{"compound": "monoclinic Ca₃Si₄P₆", "space_group": "P2₁/m", "method": "DFT-r2SCAN", "average QTAIM charge of Ca [e]": 1.49, "average QTAIM charge of Si [e]": 1.58, "average QTAIM charge of P [e]": -1.80}
{"compound": "triclinic C₉H₂₀Cl₂O₄Ti", "space_group": "P-1", "method": "DFT-HSE06", "theoretical bandgap [eV]": 4.18}
{"compound": "tetragonal ScAu₆Si₂", "space_group": "P4/mmm", "method": "DFT-r2SCAN", "theoretical bandgap [eV]": 0.00}
{"compound": "trigonal Li₃MoCl₆", "space_group": "P-31c", "method": "r2SCAN+U", "net magnetization [μB per atom]": 0.30}
{"compound": "Ca2CuAs2", "space_group": "C2/m", "method": "DFT-r2SCAN", "reflectance at 450 nm [%]": 43, "reflectance at 550 nm [%]": 41, "reflectance at 633 nm [%]": 40, "reflectance at 650 nm [%]": 40}
{"compound": "monoclinic C₁₄H₈N₆Ni₂", "space_group": "C2/c", "method": "r2SCAN+rVV10", "electron effective mass m* [m0]": 2.80}
{"compound": "monoclinic BaMoO₃", "space_group": "Cm", "method": "r2SCAN+U", "average Bader volume of Ba [Å3]": 22.9, "average Bader volume of Mo [Å3]": 10.1, "average Bader volume of O [Å3]": 13.3}
{"compound": "SmTiGe", "space_group": "I4/mmm", "method": "DFT-r2SCAN", "ρλ product along the least favorable axis [×10⁻¹⁶ Ω m²]": 60.9, "current spin polarization [%]": 68}